{"compound": "Pt-Au-Zn compound PtAu11Zn4", "space_group": "R3m", "method": "DFT (PBEsol)", "remark": "doubtful", "mean density of states in a window of roughly ±0.4 eV centred on EF [states/eV per atom]": 0.346}
{"compound": "La2AgAu3Sn4", "space_group": "P-4m2", "system": "neutral Au-on-La antisite, 30-atom cell", "method": "r2SCAN meta-GGA", "mean density of states in a window of roughly ±0.4 eV centred on EF [states/eV per atom]": 0.356}
{"compound": "YNb2Al4", "space_group": "I4/mmm", "system": "W substituting for Nb, 1 in 8", "method": "r²SCAN+SOC", "mean density of states in a window of roughly ±0.4 eV centred on EF [states/eV per atom]": 0.471}
{"compound": "ordered Zr0.25Ti0.75Zn2", "space_group": "P3m1", "system": "neutral Zn vacancy defect (site 1 of 4), 36-atom cell", "method": "DFT (PBEsol)", "mean density of states in a window of roughly ±0.4 eV centred on EF [states/eV per atom]": 0.735, "spin polarisation of the electronic states near the Fermi level [%]": -6.28, "total magnetic moment per cell [μB]": 14.28, "largest single-site spin moment (m_max) [μB]": 1.126}
{"compound": "Hf4MnRh3", "space_group": "P4/mmm", "method": "rVV10", "mean density of states in a window of roughly ±0.4 eV centred on EF [states/eV per atom]": 0.705}
{"compound": "WTiMo2S8 (tungsten titanium molybdenum sulfide)", "space_group": "Imm2", "method": "GFN1-xTB (tight binding)", "mean density of states in a window of roughly ±0.4 eV centred on EF [states/eV per atom]": 0.318}
{"compound": "ordered Ga1.5Al1.5N2As", "space_group": "P3m1", "system": "substitutional Ge impurity at the Al site (next to 3 N), 1 in 9", "method": "r2SCAN meta-GGA", "mean density of states in a window of roughly ±0.4 eV centred on EF [states/eV per atom]": 0.077}
{"compound": "Ti4Cu2O", "space_group": "Fd-3m", "system": "Ag substituting for Ti (6-fold site), 1 in 16", "method": "r2SCAN meta-GGA", "mean density of states in a window of roughly ±0.4 eV centred on EF [states/eV per atom]": 0.679, "spin polarisation of the electronic states near the Fermi level [%]": -10.52, "total magnetic moment per cell [μB]": 9.32, "largest single-site spin moment (m_max) [μB]": 0.462}
{"compound": "V-Ru compound V2Ru", "space_group": "I4/mmm", "method": "DFT-LDA", "mean density of states in a window of roughly ±0.4 eV centred on EF [states/eV per atom]": 0.837}
{"compound": "Mg-Au-Zn compound Mg4AuZn3", "space_group": "R-3m", "system": "substitutional Pt impurity at the Au site, 1 in 4", "method": "DFT-LDA", "mean density of states in a window of roughly ±0.4 eV centred on EF [states/eV per atom]": 0.300}
{"compound": "Ag-In-Sn compound Ag8In2Sn", "space_group": "P-1", "method": "r²SCAN+SOC", "mean density of states in a window of roughly ±0.4 eV centred on EF [states/eV per atom]": 0.267}
{"compound": "Ba6RuOsN6O", "space_group": "R3", "method": "EV93", "remark": "doubtful: the run may have ended in a false, metastable or unconverged electronic or spin state", "mean density of states in a window of roughly ±0.4 eV centred on EF [states/eV per atom]": 0.603, "spin polarisation of the electronic states near the Fermi level [%]": 0.10, "largest single-site spin moment (m_max) [μB]": 0.025}